Simulation summary

At the DFT-r2SCAN level, B replacing Zn in Sr2Zn2Sb2O in P63/mmc, No. 194 (1 in 12) shows a computed highest occupied to lowest unoccupied eigenvalue gap of 0.000 eV. At the DFT-HSE06 level, a neutral native oxygen interstitial (O_i) in H4CoO2Br2 in #12 (27-site supercell) shows a computed highest occupied to lowest unoccupied eigenvalue gap of 3.891 eV, a total magnetization of the cell of 9 μ_B and a maximum local spin moment of 2.624 μ_B. According to DFT-PBEsol, an antimony atom occupying a tellurium lattice site (Sb_Te) in Pb2CdSeTe2 in #164 (1/8 substitution) has a computed highest occupied to lowest unoccupied eigenvalue gap of 0.000 eV. According to DFT-HSE06, a rhodium atom occupying an aluminum lattice site (Rh_Al) in alpha2-trititanium aluminide (1/6 substitution) has a computed highest occupied to lowest unoccupied eigenvalue gap of 0.000 eV. At the DFT-PBEsol level, neutral indium on the antimony site (In_Sb) (site 5 of 8) in ordered In0.125Ga0.75Al0.125Sb in #1 (32-site supercell) shows a computed highest occupied to lowest unoccupied eigenvalue gap of 0.000 eV. At the DFT-r2SCAN level, a neutral vacant carbon site (Va_C) (4-fold site) in ZrSiC2 in #156 (36-site supercell) shows a computed highest occupied to lowest unoccupied eigenvalue gap of 0.000 eV. At the r2SCAN+rVV10 level, Cu2HgGeSSe3 in #8 shows a computed highest occupied to lowest unoccupied eigenvalue gap of 0.033 eV. According to DFT-PBEsol, a lead atom occupying an indium lattice site (Pb_In) in ordered In0.5Ga0.5Se in #31 (12.5% Pb substitution) (remark: doubtful) has a computed highest occupied to lowest unoccupied eigenvalue gap of 0.000 eV. According to DFT-HSE06, K replacing Rb in Rb2RhF6 in P-3m1, No. 164 (1 in 6) has a computed highest occupied to lowest unoccupied eigenvalue gap of 2.254 eV, a total magnetization of the cell of 3 μ_B and a maximum local spin moment of 0.690 μ_B. At the PBEsol+D3(BJ) level, a lead atom occupying a zinc lattice site (Pb_Zn) in zinc blende ZnSe (12.5% Pb substitution) shows a computed highest occupied to lowest unoccupied eigenvalue gap of 0.000 eV. According to r2SCAN0, a niobium atom occupying a tin lattice site (Nb_Sn) in rock salt stannous selenide in #225 (25% Nb substitution) (remark: doubtful: the moment doesn't fit the electron count, so bands are partly filled on this k-mesh) has a computed highest occupied to lowest unoccupied eigenvalue gap of 0.000 eV, a total magnetization of the cell of 1.25 μ_B and a maximum local spin moment of 0.944 μ_B. At the r2SCAN+D3(BJ)-ATM level, a vanadium atom occupying a zinc lattice site in ordered Hg0.5Zn0.5Se0.25Te0.75 in #115 (1/8 substitution) shows a computed highest occupied to lowest unoccupied eigenvalue gap of 0.000 eV.